First-principles data

At the DFT-PBEsol level, an As_{Te} center (next to 3 Hg and 1 Zn) in Hg₃ZnTe₄ (#38) (6.25% As doping) shows a computed E_LUMO − E_HOMO of 0.000 eV. At the DFT-HSE06 level, a Ga_{Si} center in V₂Si₂O₇ (#12) (1 out of 6) shows a computed E_LUMO − E_HOMO of 0.608 eV, a net spin magnetic moment per cell of 11 μ_B and a maximum spin magnetic moment on a single atom of 1.655 μ_B. At the revTPSS level, a Cd_{Ga} center (site 2 of 6) in Ga₆As₅Sb (#156) (1 out of 18) shows a computed E_LUMO − E_HOMO of 0.000 eV. At the DFT-PBEsol level, an O_{N} center in Ga₄N₂PAs (#25) (12.5% O doping) shows a computed E_LUMO − E_HOMO of 0.000 eV. At the DFT (LDA) level, a Ga_{Cd} center in CdSnZn₂Te₄ (#82) (1 out of 4) shows a computed E_LUMO − E_HOMO of 0.000 eV. According to DFT-r2SCAN, a neutral Laᵢ center in Sr₂LaNbN₄ (#31) (supercell size: 32 atoms) has a computed E_LUMO − E_HOMO of 0.000 eV. At the DFT-r2SCAN level, a Sb_{Te} center (site 2 of 4) in HgZn₅Te₆ (#146) (1 out of 12) shows a computed E_LUMO − E_HOMO of 0.000 eV. According to DFT-HSE06, a neutral Se vacancy (next to 1 Al, 2 Cr and 1 Zn) in Zn2Cr3AlSe8 (R-3m) (28-atom cell) has a computed E_LUMO − E_HOMO of 0.000 eV, a net spin magnetic moment per cell of 20 μ_B and a maximum spin magnetic moment on a single atom of 3.616 μ_B. At the r2SCAN+D3(BJ) level, an As_{S} center (site 3 of 3) in Sn₂S₃Se (#8) (16.7% As doping) shows a computed E_LUMO − E_HOMO of 0.000 eV. According to DFT-r2SCAN, Br substituting for Mg in MgC2 (P42/mnm) (1 in 16) has a computed E_LUMO − E_HOMO of 0.668 eV. According to DD-r2SCANH, a Zn_{Cu} center (site 2 of 3) in Ag₃Cu₃P₂S₈ (#1) (1 out of 6) has a computed E_LUMO − E_HOMO of 1.202 eV, a net spin magnetic moment per cell of 1 μ_B and a maximum spin magnetic moment on a single atom of 0.238 μ_B. According to DFT-PBEsol, Ir substituting for Sn in rock-salt SnSe (Fm-3m) (1 in 16) (remark: doubtful: the moment doesn't fit the electron count, so bands are partly filled on this k-mesh) has a computed E_LUMO − E_HOMO of 0.000 eV. At the DFT-HSE06 level, N substituting for S (site 2 of 5) in Mo3S5Se (P3m1) (1 in 20) shows a computed E_LUMO − E_HOMO of 0.000 eV. At the optB88-vdW level, Mn substituting for W in Ba2WO5 (Pnma) (1 in 4) shows a computed E_LUMO − E_HOMO of 0.000 eV. At the DFT-HSE06 level, a Si_{Ga} center (site 5 of 6) in In₂Ga₆P₇As (#160) (1 out of 18) shows a computed E_LUMO − E_HOMO of 0.000 eV. According to DFT-PBEsol, an As_{Si} center in SnGe₅Si₂ (#38) (1 out of 8) has a computed E_LUMO − E_HOMO of 0.000 eV. According to SOGGA, a neutral Vac_{Sb} center (next to 4 In) in In₇GaAs₆Sb₂ (#6) (supercell size: 32 atoms) has a computed E_LUMO − E_HOMO of 0.000 eV. At the DFT-HSE06 level, a Zn_{In} center (site 3 of 3) in In₅P₃As₂ (#5) (1 out of 20) shows a computed E_LUMO − E_HOMO of 0.000 eV. At the r2SCAN+D3(BJ) level, a Si_{Ga} center (site 1 of 5) in Ga₅Al₃P₃As₅ (#156) (1 out of 15) shows a computed E_LUMO − E_HOMO of 0.000 eV. According to optB88-vdW, a neutral Al_{As} center (site 4 of 6) in Al₄As₃Sb (#156) (supercell size: 64 atoms) has a computed E_LUMO − E_HOMO of 0.000 eV. At the DFT (LDA) level, an Al_{Hg} center in Hg₄ZnSeTe₄ (#82) (1 out of 12) shows a computed E_LUMO − E_HOMO of 0.000 eV. According to DFT-PBEsol, an Ag_{Cd} center (site 1 of 3) in MgCd₃Hg₂Te₆ (#156) (1 out of 9) has a computed E_LUMO − E_HOMO of 0.000 eV. According to DFT-HSE06, a Sb_{Te} center in MoSeTe (#186) (12.5% Sb doping) has a computed E_LUMO − E_HOMO of 0.000 eV. According to GAM, Cd₃Zn₄S₃Te₄ (#160) has a computed E_LUMO − E_HOMO of 0.157 eV.